Computed values

With rev-vdW-DF2, we obtain for an adlayer of CH3 on Ir(100) (1.19 nm² cell) (remark: a forced packing, past saturation) a work function (10.9 per nm²) of 4.57 eV, a mean Bader charge per adsorbate (10.9 per nm²) of -0.15 e, a work function (11.8 per nm²) of 4.56 eV and a mean Bader charge per adsorbate (11.8 per nm²) of -0.14 e. With PBEsol on rescaled r²SCAN geometries, we obtain for a free-standing 1.19 nm thick (101) film of MoSi2 in I4/mmm (12 atomic layers, both faces Si-terminated and cut 0.99 Å above the next Mo layer, with 7.4 Cl atoms/nm² adsorbed in an ordered layer on the top face) (remark: this method missed its lab check on elements' work functions) a work function (mean of the top and bottom faces) of 4.57 eV.